{"formula": "amorphous InGaZnO4 quenched at 3 K/ps", "case": "H atom (neighbours Ga at 1.70 Å (which has 4 O), Zn at 1.87 Å (4 O); nearest O at 2.30 and 2.39 Å) at interstitial H (charge -1; as H on metal; nearest metals Ga at 1.7 Å, Zn at 1.9 Å, Ga at 2.4 Å, Ga at 2.6 Å and Ga at 3.2 Å)", "xc": "DFT (r2SCAN)", "remark": "such values missed their lab check, which had only other elements; a learned potential made the glass; usually not the lowest form at this charge", "²H QCC (C_Q) [MHz]": 0.040, "asymmetry parameter η of the electric field gradient tensor": 0.68}